1. zinc-blende GaAs (space group F-43m), Ga on As's site next to N on As's site, charge +1, spin 1/2, about C1 symmetry, nucleus: As with 4 Ga at 2.44 to 2.46 Å, 4.06 Å from the atom with the most spin: DD-PBE0 on HSE06 geometries (remark: rough, as it's sensitive to the k-mesh) quadrupole coupling constant e²qQ/h of ⁷⁵As 7.57 MHz